Computed values

Q: What does optB88-vdW give for SrCd₂Ag₃ [#191]?
A: The computed band gap is 0.00 eV.

Task: estimate the RPA@r²SCAN result for RuWO₄ [#109] (remark: doubtful: the cell and its end members may not have kept one structure).
Answer: energy of mixing from RuO2 and WO2 in the P42/mnm structure -185.1 meV/atom

Q: What does DFT (PBEsol) give for Ti6SeO5 [P-62m]?
A: The lowest optical phonon at the zone centre (negative if imaginary) is 172.4 cm⁻¹.

Q: What does hybrid DFT (HSE06) give for SrMg₂PtGa [#107]?
A: The density of states within about 0.2 eV of the Fermi level is 0.466 states/eV per atom.

Q: What does DFT (r2SCAN) give for LaRhNiGa₂ [#119] (cell parameters taken from SrRhNiGa₂)?
A: The resistivity times mean free path, ρλ (along c) is 8.585 10⁻¹⁶ Ω m².

Q: What does PET-MAD-S 1.6 (machine-learned potential) give for Nb₂TaMo [#12] (remark: without LO-TO splitting)?
A: The highest zone-center phonon is 189 cm-1.

Experimentally, MgSiO3 (enstatite, orthorhombic pyroxene) has a bulk modulus of 107.8 GPa (298 K, adiabatic, isotropic average).
Q: What does PET-MAD-S 1.6 (machine-learned potential) give for MgSiO3 [C2/m]?
A: The bulk modulus is 137 GPa.

Task: estimate the HSEsol result for SnSi₉ [#160].
Answer: computed band gap 0.28 eV

Task: estimate the r²SCAN+D3(BJ) result for Y₂Se₃ (diyttrium triselenide) [#70].
Answer: formation energy -2.22 eV/atom

Task: estimate the vdW-DF-C09 result for RuO4 [I-42m].
Answer: lowest optical phonon at the zone centre (negative if imaginary) 116.4 cm⁻¹

Task: estimate the hybrid DFT (HSE06) result for Mg₃Ir₂RhAl₃ [#189].
Answer: volume 15.4 Å³/atom

Q: What does DFT (PBEsol) give for HfSnSe₄ [#10]?
A: The density of states within about 0.2 eV of the Fermi level is 0.252 states/eV per atom.